Calculated properties

amorphous HfO2 with 6.7 OH per nm², inhibitor layer of CF3C2H4SH (bound by CF3C2H4SH + OH* → C3H4SF3* + H2O), 1.19 nm² cell, 0.8 molecules per nm²; r²SCAN+rVV10 (remark: one patch of a glass that a learned potential made); fraction of surface area covered by the molecules' vdW spheres 0.27; diameter of the largest gap in the layer 8.2 Å; mean h_top of the molecules, measured from the surface 1.9 Å
methylated amorphous SiO2 (a model of SiOCH), with 2.8 Si-CH3 and 1.4 OH per nm², bis(ethylcyclopentadienyl)ruthenium adsorbed on a full inhibitor layer of (3-aminopropyl)triethoxysilane (bound by APTES + H* → SiC7H18NO2* + C2H6O; 0.7 per nm²), 1.45 nm² cell; transition-state theory on optB88-vdW//r²SCAN+rVV10 (remark: not checked against measurements; one patch of a glass that a learned potential made; the slab may have a lower form; with estimated vibrations); Arrhenius parameter E_a of molecular desorption at 250 °C 1.02 eV; log10 of the molecular desorption rate constant in s⁻¹ at 150 °C 6.1; log10 of the molecular desorption rate constant in s⁻¹ at 250 °C 8.4; log10 of the molecular desorption rate constant in s⁻¹ at 350 °C 10.0
bare TiN(100) surface, reaction Ru(cymene)(chd) → Ru(chd)* + cymene* (Ru(cymene)(chd) = (1,3-cyclohexadiene)(p-cymene)ruthenium) at a full inhibitor layer of acetic acid (bound by AcOH → C2H3O2* + ½ H2; 5.6 per nm²), 1.78 nm² periodic slab, gas held at 10 Pa; transition-state theory on optB88-vdW//r²SCAN+rVV10 (remark: not checked against measurements; a surface atom is drawn up, over an unknown barrier; from a constrained structure, not a true saddle; its electronic state is in doubt; the final products' energy is unknown; the inhibitors move aside, over an unknown barrier; with estimated vibrations); base-10 logarithm of the per-site net rate in s⁻¹ at 150 °C, assuming no competing reactions -66.1; base-10 logarithm of the per-site net rate in s⁻¹ at 250 °C, assuming no competing reactions -53.9; base-10 logarithm of the per-site net rate in s⁻¹ at 350 °C, assuming no competing reactions -45.7
clean Ru(0001), (2,4-dimethylpentadienyl)(ethylcyclopentadienyl)ruthenium adsorbed on a full inhibitor layer of ethanol (bound by EtOH → C2H5O* + ½ H2; 5.7 per nm²), slab cell with a surface area of 1.57 nm²; transition-state theory on r²SCAN+rVV10 (remark: not checked against measurements; with estimated vibrations); log10 of the molecular desorption rate constant in s⁻¹ at 150 °C 12.9
clean W(110), reaction [C4H9S]* + Hf(MeCp)2Me2 → Me* + [C4H9S]Hf(MeCp)2Me (Hf(MeCp)2Me2 = dimethylbis(methylcyclopentadienyl)hafnium) at a full inhibitor layer of butanethiol (bound by BuSH → C4H9S* + ½ H2; 6.1 per nm²), 1.48 nm² periodic slab, gas held at 10 Pa; transition-state theory on r²SCAN+rVV10 (remark: not checked against measurements; a structure isn't fully relaxed; an inhibitor lifts off the surface, over an unknown barrier; from a constrained structure, not a true saddle; with estimated vibrations); Arrhenius E_a of the reaction from the adsorbed state at 250 °C 4.91 eV; base-10 logarithm of the Arrhenius A factor for reaction from the adsorbed precursor state in s⁻¹ at 250 °C 11.3; log10 of the rate constant from the adsorbed state in s⁻¹ at 250 °C -36.0; log10 of the fraction of impinging molecules that react at 250 °C -50.5
clean Cu(111), reaction Hf(OiPr)4 → C12H27HfO4* + H* (by C-H scission; Hf(OiPr)4 = tetraisopropoxohafnium) at a full inhibitor layer of acetylacetone (enol) (bound by Hacac → C5H7O2* + ½ H2; 2.7 per nm²), 1.48 nm² periodic slab, gas held at 10 Pa; transition-state theory on rev-vdW-DF2//r²SCAN+rVV10 (remark: not checked against measurements; an unconfirmed saddle; the inhibitors move aside, over an unknown barrier; with estimated vibrations); log10 of the rate constant from the adsorbed state in s⁻¹ at 250 °C 4.9